Calculated properties

protonolysis reaction SiHCl3(g) + HBr(g) → SiBrCl3(g) + H2(g) by ωB97M-V//ωB97X-D3(BJ) -> heat of reaction ΔH at 298 K -68.1 kJ/mol, reaction Gibbs free energy (T = 100 °C, p = 1 bar) -57.6 kJ/mol, reaction Gibbs free energy (T = 200 °C, p = 1 bar) -55.1 kJ/mol, reaction Gibbs free energy (T = 300 °C, p = 1 bar) -52.8 kJ/mol, reaction Gibbs free energy (T = 400 °C, p = 1 bar) -50.6 kJ/mol